Simulation summary

compound, space group, system, functional, remark, result
CH3O adsorbed on Ru(0001) precovered with 1.3 (Cp) per nm², -, 1.59 nm² cell, optB88-vdW//rev-vdW-DF2, the same calculation in rev-vdW-DF2 missed its lab check on clean surfaces; the clean surface's cell may differ in width, change in adsorption energy from the clean surface (positive if weaker) 0.07 eV
cubic HfC (hafnium monocarbide), "Fm-3m, No. 225", "vacancy-mediated Os diffusion, on the C sublattice, in a pair with one C vacancy", PBEsol on r2SCAN geometries, not checked against measurements; activation energies built on it missed their lab check, migration barrier (in all three dimensions) 2.58 eV; top of the highest hop in which the guest moves (above the lowest guest-vacancy pair) 0.53 eV
amorphous In-Ga mixed oxide with a molar In-to-Ga ratio of 1:2, -, "O atom (bonded to 3 Ga; 2.64 Å from the defect) at an O vacancy (charge +2; the missing O was bonded to 2 Ga; nearest metals Ga at 2.2 Å, Ga at 2.7 Å, Ga at 2.9 Å, In at 3.4 Å and In at 3.5 Å)", HSE06 on r2SCAN geometries, such values missed their lab check; a learned potential made the glass, quadrupole coupling C_Q of ¹⁷O 5.19 MHz
NiCl2(ads) → NiCl(ads) + Cl(ads) over Cl-precovered (6.9 per nm²) Ni/Si-terminated NiSi(111), -, slab area 1.16 × 10⁻¹⁴ cm² per cell, rev-vdW-DF2, "the saddle has no imaginary mode on a rigid slab; the layer rearranges into a higher form than its reference, and a lower one may exist", Ni-Cl distance in the transition state (breaking bond) 3.33 Å; net Bader charge on the adsorbate in the transition state -1.39 e; zero-point correction to the forward barrier -0.01 eV